Computed values

We ran r2SCAN+SOC on Mg3S2Se(100) (space group Immm, no. 71) (9.3 Å thin film) and found that its electron affinity (EA) is 3.3 eV. We ran TM on a selenium atom occupying a tin lattice site in antiperovskite Sr3SnO (space group Pm-3m, no. 221) (1 in every 8 substituted) (remark: doubtful: it includes the strain energy of another functional's geometry) and found that its substitutional energy is -0.3 eV. We ran PBEsol on Ta substituting for Ti in Ti3Ni4 (space group R-3) (1 in 12) and found that its near-Fermi-level density of states (DOS, window half-width ≈ 0.4 eV) is 0.890 states/eV per atom. We ran r2SCAN on a neutral nitrogen-site vacancy (next to 3 Y and 3 Zr) in Y5Zr3N8 (space group R-3m, no. 166) (calculated in a cell of 32 atoms) and found that its near-Fermi-level density of states (DOS, window half-width ≈ 0.4 eV) is 0.232 states/eV per atom. When P substituting for As (site 4 of 4) in In5Al2N3As4 (space group R3m) (25% P) is calculated with r2SCAN+D4, the near-Fermi-level density of states (DOS, window half-width ≈ 0.4 eV) is 0.055 states/eV per atom. When a neutral sulfur-site vacancy (site 2 of 8) in Hf5S8Se2 (space group P3m1, no. 156) (45-atom simulation cell, with respect to the elemental phases) is calculated with PBEsol (remark: doubtful: it includes the strain energy of another functional's geometry), the formation energy is 3.9 eV. When a tin atom occupying an aluminum lattice site in Ni4Cu3Al (space group Pmm2, no. 25) (1 in every 4 substituted) is calculated with SOGGA, the substitutional energy is 1.4 eV. We ran PBEsol on a neutral tellurium-site vacancy (site 2 of 7) in HgZn7SeTe7 (space group Pm, no. 6) (32-atom simulation cell, with respect to the elemental phases) and found that its formation energy is 2.9 eV.